DFT results

r²SCAN predicts that Nb4CuSi [P4/mcc] has a superconducting gap variation over the Fermi surface (r2SCAN) of 44 %, a ξ_clean of 56 nm, a λ_L (clean limit, r2SCAN) of 79 nm, a λ⟨ω²⟩ (r2SCAN) of 246 meV² and a logarithmic average phonon frequency ω_log in r2SCAN of 16.6 meV. r²SCAN gives Rh2Be [I4/mmm] a superconducting gap variation over the Fermi surface (r2SCAN) of 58 %, a ξ_clean (r²SCAN) of 117 nm, a clean-limit London penetration depth of 37 nm, a λ⟨ω²⟩ (r2SCAN) of 297 meV² and a logarithmic average phonon frequency ω_log in r2SCAN of 19.2 meV. r²SCAN gives Hf2CN [R-3m] a superconducting gap variation over the Fermi surface (r2SCAN) of 31 %, a ξ_clean (r²SCAN) of 696 nm, a λ_L (clean limit, r2SCAN) of 34 nm, a λ⟨ω²⟩ (r2SCAN) of 996 meV² and a logarithmic average phonon frequency ω_log in r2SCAN of 32.4 meV. r²SCAN gives MgPdH [P4/mmm] a superconducting gap variation over the Fermi surface (r2SCAN) of 125 %, a ξ_clean (r²SCAN) of 886 nm, a λ_L (clean limit, r2SCAN) of 34 nm, a λ⟨ω²⟩ (r2SCAN) of 1851 meV² and a logarithmic average phonon frequency ω_log of 32.4 meV.